Computed values

H at the Σ27 (115)[1-10] symmetric tilt grain boundary in fcc Cu, one solute atom per 1.00 nm² by RPBE (remark: only its sign in r2SCAN was checked against measurements) → Rice-Wang change in cleavage work per impurity atom (negative when embrittling), impurity at its minimum-energy site on either cleaved surface -0.55 eV
Ti substituting for Mo at the coincidence interface of tetragonal MoSi2(110) with Ta-terminated WC-type TaN(0001), one solute atom per 0.71 nm², matched at 4:9 surface cells, rotated by 0.1°, TaN strained by 2.8% and 2.5% by PBEsol (remark: the same calculation in r2SCAN missed its lab check; an idealized interface, with no sites tried inside the TaN; the conductor would break within itself first) → Δ(2γ_int) per solute atom in the Rice-Wang model, solute on the MoSi2 fracture surface (negative = embrittling) -0.40 eV
interfacial Mg at coincident Mo(110)/TiN(001), one solute atom per 0.84 nm², matched at 12:10 surface cells, rotated by 26.2°, TiN strained by -1.9% and -4.1% by PBEsol (remark: the same calculation in r2SCAN missed its lab check; an idealized interface, with no sites tried inside the TiN; the fracture surfaces are metastable) → Rice-Wang change in work of separation per solute atom, solute on the Mo fracture surface (negative if embrittling) -1.38 eV
V at the Mo/β-Si3N4 coincidence phase boundary, (110) plane of Mo against (0001) plane of β-Si3N4, one solute atom per 1.05 nm², matched at 15:2 surface cells, rotated by 19.5°, Si3N4 strained by 3.6% and 1.5% by RPBE (remark: the same calculation in r2SCAN missed its lab check; an idealized interface, with no sites tried inside the Si3N4; the fracture surfaces are metastable) → Rice-Wang change in work of separation per solute atom, solute on the Mo fracture surface (negative if embrittling) 0.20 eV
Al_Si at the coincidence-site interface between C54 TiSi2(001) and WC-structure TaN(0001) terminated by Ta, one solute atom per 1.38 nm², matched at 7:19 surface cells, rotated by 4.2°, TaN strained by -1.2% and -1.8%, with a the shortest axis and c the longest by r²SCAN (remark: this method missed its lab check; an idealized interface, with no sites tried inside the TaN; the host has moments that may be an artifact; the conductor would break within itself first) → Δ(2γ_int) per solute atom in the Rice-Wang model, solute on the TaN fracture surface (negative = embrittling) 0.01 eV, ΔW_sep/A, solute on the TaN fracture surface 0.00 J m-2
Ar atom at the Cu/Ta2N coincidence interface with Cu(111) parallel to Ta-terminated trigonal Ta2N(0001), one solute atom per 0.72 nm², matched at 13:9 surface cells, rotated by 13.9°, Ta2N strained by -1.2% and -1.2% by r²SCAN (remark: this method missed its lab check; an idealized interface, with no sites tried inside the Ta2N; the conductor would break within itself first) → Δ(2γ_int) per solute atom in the Rice-Wang model, solute on the Ta2N fracture surface (negative = embrittling) -5.69 eV, ΔW_sep/A, solute on the Ta2N fracture surface -1.27 J m-2
Cu at the coincidence interface of Ir(111) with two sheets of graphene, one solute atom per 0.83 nm², matched at 13:16 surface cells, rotated by 13.9°, graphene strained by -0.5% and -0.5% by r2SCAN+rVV10 (remark: the same calculation in r2SCAN missed its lab check; an idealized interface, with no sites tried inside the graphene) → Rice-Wang change in work of separation per solute atom, solute on the Ir fracture surface (negative if embrittling) -0.01 eV, areal change in interface separation energy caused by the solute, solute left on the Ir surface 0.00 J m-2
substitutional Ti on the Si sublattice at the (211) twin boundary in C11b MoSi2, one solute atom per 0.85 nm² by r²SCAN (remark: not checked against measurements) → Rice-Wang change in cleavage work per impurity atom (negative when embrittling), impurity at its minimum-energy site on either cleaved surface 1.03 eV, ΔW_sep per unit area with the solute on its preferred fracture surface, at the most stable site 0.19 J m-2, energy to transfer the solute from a substitutional site in bulk MoSi2 to its most stable site on either fracture surface -1.18 eV
Sc solute at the Σ17 (530)[001] symmetrical tilt GB in bcc Mo, one solute atom per 0.87 nm² by r²SCAN (remark: only its sign was checked against measurements) → Rice-Wang change in cleavage work per impurity atom (negative when embrittling), impurity at its minimum-energy site on either cleaved surface -1.22 eV, ΔW_sep per unit area with the solute on its preferred fracture surface, at the most stable site -0.23 J m-2
Ge at the fcc Ir Σ5 (210)[001] symmetric tilt GB, one solute atom per 0.83 nm² by PBEsol (remark: only its sign in r2SCAN was checked against measurements; the fracture surfaces are metastable) → Rice-Wang change in cleavage work per impurity atom (negative when embrittling), impurity at its minimum-energy site on either cleaved surface -1.49 eV
O at the Σ5 (001) twist grain boundary in fcc Al, one solute atom per 0.80 nm² by r²SCAN (remark: only its sign was checked against measurements) → change in Griffith work of interfacial separation per solute atom (Rice-Wang, negative if embrittling), solute kept at the site where cleavage finds it 0.18 eV, ΔW_sep per unit area, no solute redistribution after cleavage 0.04 J m-2
hydrogen at the coincidence-lattice interface between the (001) faces of W and TiN, one solute atom per 0.80 nm², matched at 8:9 surface cells, rotated by 45°, TiN strained by -0.2% and -0.2% by PBEsol (remark: the same calculation in r2SCAN missed its lab check; an idealized interface, with no sites tried inside the TiN) → Rice-Wang change in work of separation per solute atom, solute on the W fracture surface (negative if embrittling) -0.63 eV
Hf at the coincidence interface of Cu(111) with N-terminated WC-type TaN(0001), one solute atom per 0.66 nm², matched at 4:3 surface cells, rotated by 30°, TaN strained by -0.6% and -0.6% by RPBE (remark: the same calculation in r2SCAN missed its lab check; an idealized interface, with no sites tried inside the TaN; may depend strongly on the coverage; the two sides sheared, so it depends on the coverage; the fracture surfaces are metastable) → Rice-Wang change in work of separation per solute atom, solute on the Cu fracture surface (negative if embrittling) 3.22 eV
substitutional Cu on the Si sublattice at the B20 CoSi(001)/Ta-terminated WC-type TaN(0001) coincidence interface, one solute atom per 1.54 nm², matched at 8:21 surface cells, rotated by 0°, TaN strained by -0.5% and -1.5% by RPBE (remark: the same calculation in r2SCAN missed its lab check; an idealized interface, with no sites tried inside the TaN; the interface was relaxed in a higher electronic state; the host has moments that may be an artifact; the conductor would break within itself first) → Δ(2γ_int) per solute atom in the Rice-Wang model, solute on the CoSi fracture surface (negative = embrittling) 0.66 eV
Ti substituting for Ni at the coincidence interface of NiAl(110) with Ta-terminated WC-type TaN(0001), one solute atom per 1.51 nm², matched at 13:20 surface cells, rotated by 16.1°, TaN strained by 1.5% and -0.6% by RPBE (remark: the same calculation in r2SCAN missed its lab check; an idealized interface, with no sites tried inside the TaN; the conductor would break within itself first) → Δ(2γ_int) per solute atom in the Rice-Wang model, solute on the TaN fracture surface (negative = embrittling) 0.25 eV
Mo replacing Co at the Σ5 (310) symmetric tilt boundary about [001] in fluorite-structured CoSi2, one solute atom per 0.89 nm² by RPBE (remark: not checked against measurements; a lower, rearranged form isn't counted; the host has moments that may be an artifact; the fracture surfaces are metastable) → Rice-Wang change in cleavage work per impurity atom (negative when embrittling), impurity at its minimum-energy site on either cleaved surface -0.34 eV